DFT results

harmonic transition-state theory on r2SCAN+rVV10//rev-vdW-DF2 gives the elementary step cyclo[CH$_2$CH$_2$CHCHCH$_2$CHCHCH]* + O* -> cyclo[CCH$_2$CH$_2$CHCHCHCH$_2$CH]* + OH* on the Ir(100) surface (remark: the same calculation in rev-vdW-DF2 missed its lab check on barriers) a common logarithm of the rate constant of the forward reaction in s⁻¹ per site, at 200 °C and unit coverages of 6.8, a common logarithm of the rate constant of the forward reaction in s⁻¹ per site, at 300 °C and unit coverages of 7.9, a common logarithm of the rate constant of the forward reaction in s⁻¹ per site, at 400 °C and unit coverages of 8.6 and a log10 of the reverse reaction rate per site in s⁻¹ at unit coverages and 300 °C of 5.5. GGA-PBEsol gives Mo at the coincidence interface of Ru(0001) with N-terminated WC-type TaN(0001) (one solute atom per 1.01 nm², matched at 16:13 surface cells, rotated by 13.9°, TaN strained by 2.2% and 2.2%) (remark: not checked against measurements; an idealized interface, with no sites tried inside the TaN) a min E$_{seg}$ vs. substitutional solute in bulk Ru (E$_{seg}$ < 0: segregation favored) of -0.95 eV. a collision-limit estimate on PBE0-D3(BJ) predicts that the gas-phase reaction TiPh(OMe)3 → Ti(OMe)3 + Ph (remark: not checked against measurements) has a log10 of the upper limit to the high-pressure-limit rate constant (s⁻¹) at 200 °C of -10.5, a log10 of the upper limit to the high-pressure-limit rate constant (s⁻¹) at 300 °C of -5.2 and a log10 of the upper limit to the high-pressure-limit rate constant (s⁻¹) at 400 °C of -1.5. r2SCAN+rVV10 gives the etch step (*Si)3Si(CH3) + HCl(g) → (*Si)3SiCl + CH4(g) (HCl replacing CH3) on Si(111) surface with each topmost Si atom capped by a single CH$_3$ (1.15 nm² cell) a Si-Cl distance at the transition state (a bond that the reaction forms) of 3.55 Å, a C-H distance at the transition state (a bond that the reaction forms) of 1.12 Å, a chlorine–hydrogen separation in the transition state for the bond that breaks of 2.19 Å and a silicon–carbon separation in the transition state for the bond that breaks of 2.67 Å.